With r2SCAN+SOC, we obtain for GaV2Ge [P63/mmc, No. 194] (remark: doubtful) an electronic DOS in a window of about ±0.2 eV centered on the Fermi energy of 0.835 states/eV per atom.